Relaxed structures from a DFT study of a free-standing (110) film of 6 cation layers cut from tetragonal (P42/nmc) ZrO2; indexed on a 3.6 × 3.6 × 5.2 Å cell, 1×2 cell, bare

They can include metastable forms, forms that only their symmetry keeps from distorting, and reference structures, such as a clean host or a free molecule. Many lattices were held, and may come from another functional. Learned potentials proposed many of the starting structures, and made any amorphous part.

A film (48 O and 24 Zr atoms), relaxed in r2SCAN+rVV10:
72
Lattice="5.0837 0 0 0 10.4077 0 0 0 29.3" pbc="T T F"
O 1.115 2.364 6.977
O 1.115 7.568 6.977
O 3.623 4.787 7.197
O 3.623 9.991 7.197
Zr 2.358 1.092 7.87
Zr 2.358 6.295 7.87
Zr 4.935 3.562 8.08
Zr 4.935 8.766 8.08
O 1.113 5.017 8.687
O 1.113 10.221 8.687
O 3.83 1.984 9.002
O 3.83 7.188 9.002
O 1.313 2.261 9.586
O 1.313 7.464 9.586
O 4.035 4.402 9.93
O 4.035 9.606 9.93
Zr 0.193 0.772 10.481
Zr 0.193 5.976 10.481
Zr 2.746 3.123 10.819
Zr 2.746 8.327 10.819
O 1.488 4.686 11.339
O 1.488 9.89 11.339
O 3.806 1.54 11.77
O 3.806 6.743 11.77
O 1.249 1.908 12.193
O 1.249 7.112 12.193
O 3.587 3.97 12.626
O 3.587 9.173 12.626
Zr 2.332 0.355 13.128
Zr 2.332 5.559 13.128
Zr 4.876 2.674 13.508
Zr 4.876 7.877 13.508
O 1.041 4.262 13.999
O 1.041 9.466 13.999
O 3.802 1.102 14.459
O 3.802 6.306 14.459
O 1.276 1.488 14.84
O 1.276 6.691 14.84
O 4.037 3.531 15.301
O 4.037 8.735 15.301
Zr 0.202 5.12 15.792
Zr 0.202 10.324 15.792
Zr 2.746 2.234 16.171
Zr 2.746 7.437 16.171
O 1.491 3.824 16.673
O 1.491 9.028 16.673
O 3.829 0.681 17.107
O 3.829 5.885 17.107
O 1.272 1.05 17.53
O 1.272 6.254 17.53
O 3.59 3.107 17.96
O 3.59 8.311 17.96
Zr 2.332 4.669 18.481
Zr 2.332 9.873 18.481
Zr 4.885 1.817 18.819
Zr 4.885 7.02 18.819
O 1.042 3.393 19.369
O 1.042 8.596 19.369
O 3.764 0.33 19.714
O 3.764 5.534 19.714
O 1.247 0.606 20.298
O 1.247 5.81 20.298
O 3.964 2.778 20.612
O 3.964 7.982 20.612
Zr 0.141 4.233 21.219
Zr 0.141 9.437 21.219
Zr 2.719 1.499 21.429
Zr 2.719 6.703 21.429
O 1.454 3.009 22.102
O 1.454 8.213 22.102
O 3.962 0.228 22.323
O 3.962 5.431 22.323
